DFT results

Formula	Space group	Case	Method	Remark	Result
interstitial H in amorphous In-Ga-Zn-O with an In:Ga:Zn atomic ratio of 4:2:3	-	168-atom model no. 4, EF = E_CBM, chemical potential from ½H₂	HSE	a learned potential made the glass; not checked against measurements; includes a lasting rearrangement of the glass	ΔEf of OH adjacent to two trapped electrons at its lowest-energy site (q = -1) 0.20 eV
Mo(CO)₆ on Mo(110)	-	-	r²SCAN+rVV10//rev-vdW-DF2	the same calculation in rev-vdW-DF2 missed its lab check on binding energies	adsorption Gibbs free energy ΔG_ads(T, p) at T = 200 °C and p = 10 Pa, harmonic approximation -3.82 eV; adsorption Gibbs free energy ΔG_ads(T, p) at T = 300 °C and p = 10 Pa, harmonic approximation -3.50 eV; adsorption Gibbs free energy ΔG_ads(T, p) at T = 400 °C and p = 10 Pa, harmonic approximation -3.19 eV
low-density SiO₂ glass	-	one H2O molecule, at the saddle point of the hop through one cell's limiting aperture, a ring window of 9 Si and 9 O atoms, centered 2.33 Å from the closest atom of the undeformed glass, nearest contact H–O 1.86 Å	r²SCAN+rVV10	the glass is a bond-switching model	7th highest harmonic vibrational wavenumber of the guest in the rigid glass 250 cm^-1; 8th highest harmonic vibrational wavenumber of the guest in the rigid glass 200 cm^-1
AlCl₃ on the fluorinated β-Ga₂O₃(010) surface carrying 2.9 terminal and 8.7 bridging F atoms per nm²	-	molecular adsorbate, areal density 0.73 nm⁻²	RPBE-D3//r²SCAN+rVV10	not checked against measurements; the surface is metastable, as it has a lower form	ΔE_ads relative to ½ Al₂Cl₆(g) -1.25 eV
reaction B2* → 2 B* on Si-terminated MnP-type RhSi(011) (axes b < a < c)	-	-	rev-vdW-DF2	this method missed its lab check; the saddle has no imaginary mode on a rigid slab	intrinsic activation energy of the surface step, from the adsorbed reactant 1.30 eV
monoclinic HfO2	P21/c	C on O's site, charge +1, spin 1/2, on the O site with 3 Hf at a mean 2.08 Å, about C1 symmetry, nucleus: Hf with 7 O at 2.04 to 2.24 Å, 3.14 Å from the atom with the most spin	DD-PBE0 on HSE06 geometries	-	net unpaired spin inside the atomic Voronoi polyhedron 0.010 electrons
InGaZnO₄ (IGZO)	P2/m	substitutional Pt impurity at the Ga site, Ga and Zn ordered in rows, charge 0, spin 1/2, about Cs symmetry, nucleus: Pt with 5 O at 2.02 to 2.18 Å, part of the defect and with the most spin	PBEsol on HSE06 geometries	-	net unpaired spin inside the atomic Voronoi polyhedron 0.507 electrons
reaction CCHC* → CHC* + C* on Rh(111) precovered with 4.0 CO per nm²	-	periodic surface cell of 1.01 square nanometres	rev-vdW-DF2	-	d(C–C) at the saddle point for the bond being cleaved 2.20 Å; ν_imag of the transition state (magnitude, slab frozen) 283 cm^-1; net atomic Bader charges summed over the adsorbate in the transition state -0.58 e; zero-point energy contribution to the forward activation barrier -0.10 eV
gaseous ZrH4	-	name: zirconium tetrahydride	ωB97M-V without VV10//ωB97X-D3(BJ)	not checked against measurements	mean static electronic polarisability 7.71 Å3
an interstitial O2 molecule in amorphous In-Ga-Zn oxide (In:Ga:Zn = 10:1:1)	-	at a site beside a void where it rests at charge 0 as a triplet O2 molecule, with O bonded to In at 2.54 Å, and O bonded to Zn at 2.39 Å	DD-PBE0	a learned potential made the glass; not checked against measurements, and a related check on crystals missed; one site in one model	U_eff 0.59 eV
isolated system of one neutral nitrogen atom and one neutral zinc atom	-	spin treatment: unrestricted, state: lowest found	scalar-relativistic ωB97M-V	unlike r2SCAN's	excess of α over β electrons at an interatomic distance of 1.6 Å 3
amorphous In-Ga-Zn oxide (In:Ga:Zn = 1:3:6)	-	Zn atom (bonded to 4 O at 1.97 to 2.17 Å), defect-free, quenched sample 2	HSE06 on r²SCAN geometries	such values missed their lab check; a learned potential made the glass	⁶⁷Zn NMR quadrupolar coupling parameter C_Q -26.1 MHz
gaseous Y(SiH3)Cl2⁻	-	doublet, anion of: dichloro(silyl)yttrium	ωB97X-D3(BJ)	-	zero-point energy 0.674 eV; harmonic frequency of the softest vibrational mode 56 cm^-1; maximum harmonic wavenumber ν̃_max 2103 cm^-1
one Sb atom on defect-free freestanding single-layer GaSe	-	-	HSE06+rVV10 on r²SCAN+rVV10 geometries	not checked against measurements; assumes that the spin changes freely	ΔE‡ for passage through the sheet, relative to the landing site 1.05 eV
zinc blende SiGe	-	Ge vacancy adjacent to a substitutional B impurity at the Si site, ordered-alloy cell, N↑ − N↓ equivalent to 1 μB with defect charge 0 and 0 μB with defect charge -1	DD-r²SCAN	the same atoms are lower as another defect; the spin is unsure	ε(-/0) − Ev 0.48 eV; Ec − ε(-/0) 0.62 eV
gas-phase dissociative electron attachment e⁻ + SiMeI → SiI + CH3⁻	-	-	r²SCAN-D4//ωB97X-D3(BJ)	not checked against measurements	thermochemical reaction threshold ΔE(0 K) 2.90 eV